Calculated properties

## FePS3, neutral P-on-Fe antisite in a sheet, 30-atom cell
AM05 results
total spin magnetic moment of the cell: 1 μ_B
highest spin moment of any atom: 0.080 μ_B

## C2 Mo1 Si1 (11$\bar{2}$0) (No. 186), 6.2 Å thick film
DFT (PBE) results
E$_{vac}$ − E$_F$: 4.7 eV

## anatase HfO$_2$ (100) (No. 141), 6.0 Å thick film
DFT (PBEsol) results
EA: 2.5 eV
observed: HfO2 (phase not stated): electron affinity = 2.5 eV

## ordered In$_{0.5}$Ga$_{0.25}$Al$_{0.25}$N (No. 6)
GFN1-xTB (tight binding) results
atomic volume: 15 A^3/atom